We ran DFT-r2SCAN on CdHgZn2S4 [P3m1] (+3% biaxial strain in the (0001) plane, other dimensions held) and found that its computed minimum direct band gap is 1.036 eV.

When MgKSb [P4/nmm] (-4.5% biaxial strain in the (110) plane) is calculated with r2SCAN+D4, the effective mass of electrons is 0.29 mₑ.